Simulation summary

At the MACE-MPA-0 (machine-learned potential) level, a neutral Ti vacancy (VTi) in TiTaRuCo5 [Pmm2, No. 25] (32-atom supercell, referenced to the pure elements) shows a defect formation enthalpy ΔHf of 3.64 eV.

According to GGA-PBEsol, the (1 1 1) facet of Ca6Sn2O [Fm-3m, No. 225] (t_film = 22.5 Å) has a work function of 3.33 eV.

At the rVV10 level, Sn substituting for Se (SnSe) (next to 1 Ti and 2 Zr) in ordered Zr0.5Ti0.5Se2 [P2/m, No. 10] (1/16 substitution) shows an energy of substitution of 2.22 eV.

According to r2SCAN+rVV10, Cd substituting for Sc (site 1 of 2) in MgSc2SnN4 [Pmm2] (1 in 8) (remark: doubtful: the moment doesn't fit the electron count, so bands are partly filled on this k-mesh) has a total spin magnetic moment of the cell of 0.702 μB and a largest single-site spin moment (m_max) of 0.162 μB.